Crystal; Symmetry; Case; Theory; Remark; Formation energy of a pair of neighbouring anti-site defects [eV]
Mn2RuSi; F-43m; Mn and Ru on each other's sites, charge: 0; r²SCAN; -; -0.14
kagome FeSn; P6/mmm; Fe and Sn on each other's sites, charge: 0; r²SCAN; ends as another defect, in which an exchanged atom lies far from the site that it was given; 2.03
GaPt5Mg2; Pbam; paired Ga-on-Mg and Mg-on-Ga antisites, charge: 0; r²SCAN; -; 0.89
W2ErKO8; C2/c; paired Er-on-K and K-on-Er antisites, charge: 0; r²SCAN; -; 3.66
AlCuSeS; I212121; paired Al-on-Cu and Cu-on-Al antisites, charge: 0; r²SCAN; -; 1.33
TiSrSi2O7; Cmcm; paired Si-on-Ti and Ti-on-Si antisites, charge: 0; r²SCAN; -; 2.58
InSbSe2; R-3m; paired In-on-Sb and Sb-on-In antisites, charge: 0; r2SCAN+rVV10; -; 0.58
theta-Ga2Cu; P4/mmm; paired Cu-on-Ga and Ga-on-Cu antisites, charge: 0; r²SCAN; -; 0.85